AgSbTeO6 (P-31c) was studied in r2SCANh, where its calculated band gap equals 1.73 eV.